compound; case; method; remark; free energy of reaction (each gas at 1 bar, 25 °C) [eV]; free energy of reaction (each gas at 1 bar, 400 °C) [eV]; free energy of reaction (each gas at 1 bar, 900 °C) [eV]
amorphous Nb2O5; reaction Nb-O + H2S → Nb-SH + H-O of one molecule with one Nb-O bond, at one 2.01 Å bond picked for a low transition state, with the attacked Nb bonded to 5 O, and the leaving O to 2 Nb at an angle of 151° to the bond; r2SCAN+rVV10; "this method missed its lab check on reaction energies; a learned potential made the glass; other bonds change too; the search is unsure in glasses with a metal; the attacked bond doesn't fully break"; 0.13; 0.79; 1.63
La2Si2O7 (amorphous); reaction La-O + CH3OH → La-OCH3 + H-O of one molecule with one La-O bond, at one typical 2.64 Å bond of the attacked LaO8 unit, leaving-group O attached to 1 Si and 3 La, its other bonds at 94°, 98° and 113° to this one; r2SCAN+rVV10; "this method missed its lab check on reaction energies; a learned potential made the glass; other bonds change too; the search is unsure in glasses with a metal"; 2.00; 2.77; 3.74
MgSiO3 (amorphous); reaction Si-O + HCl → Si-Cl + H-O of one molecule with one Si-O bond, attack on Si with 4 O ligands, at one bond of length 1.63 Å selected for a low TS, leaving O attached to 1 Si and 2 Mg at 113° and 127° relative to the bond; r2SCAN+rVV10; "this method missed its lab check on reaction energies; a learned potential made the glass; other bonds change too; the search is unsure in glasses with a metal; the molecule falls apart with no barrier; the attacked bond doesn't fully break"; 0.84; 1.43; 2.20
amorphous ZnSnO3; reaction Zn-O + H2 → Zn-H + H-O of one molecule with one Zn-O bond, at one 1.99 Å bond picked as typical, with the attacked Zn bonded to 4 O, and the leaving O to 4 Zn at angles of 90°, 109° and 113° to the bond; r2SCAN+rVV10; "this method missed its lab check on reaction energies; a learned potential made the glass; other bonds change too; the search is unsure in glasses with a metal; reducing the cations instead may be far more favourable"; 1.36; 1.86; 2.53
Ta2O5 (amorphous); reaction Ta-O + H2S → Ta-SH + H-O of one molecule with one Ta-O bond, one representative site, d(Ta–O) = 1.9 Å, ∠Ta–O–Ta = 141°, attacked Ta bound to 6 O, leaving O to 2 Ta; r2SCAN+rVV10; "this method missed its lab check on reaction energies; a learned potential made the glass; other bonds change too; the search is unsure in glasses with a metal; the attacked bond doesn't fully break"; 2.30; 2.99; 3.88
B/P co-doped amorphous silica (3 B and 2 P per 14 Si, Si28B6P4O75 supercell); reaction B-O + HBr → B-Br + H-O of one molecule with one B-O bond, attack on B with 3 O ligands, at one bond of length 1.38 Å selected for a low TS, leaving O attached to 1 B and 1 Si at 127° relative to the bond; r2SCAN+rVV10; "this method missed its lab check on reaction energies; the glass is a bond-switching model"; 0.61; 1.16; 1.86
In2O3 (amorphous); reaction In-O + HCl → In-Cl + H-O of one molecule with one In-O bond, one 2.33 Å bond, chosen for its low-lying saddle point, between the attacked In (bonded to 6 O) and the leaving O (bonded to 4 In, at 105°, 120° and 134° to the bond); r2SCAN+rVV10; "this method missed its lab check on reaction energies; a learned potential made the glass; other bonds change too; the search is unsure in glasses with a metal; the molecule falls apart with no barrier; includes a lasting rearrangement of the glass"; 0.51; 1.13; 1.94